DFT results

## Au4Ga3Sn3 in P3m1, neutral Ga-on-Au antisite (site 2 of 4), 40-atom cell, from the pure elements
vdW-DF2 results
remark: doubtful: it includes the strain energy of another functional's geometry
energy of formation: 0.59 eV

## Mo2 S1 Se3 in Pmm2, neutral missing Se atom (site 3 of 3), 48-atom cell, from the pure elements
rVV10 results
energy of formation: 2.50 eV

## Al4 Co1 Pt1 Ru2 in Cmmm, neutral Al-on-Ru antisite defect, 32-atom cell, from the pure elements
PET-OMat-S (machine-learned potential) results
energy of formation: 1.13 eV

## HfZr3S4Se4 in P1, neutral Se vacancy (site 4 of 4), 24-atom cell, from the pure elements
HSE06+D3(BJ) results
remark: doubtful: it includes the strain energy of another functional's geometry
energy of formation: 4.15 eV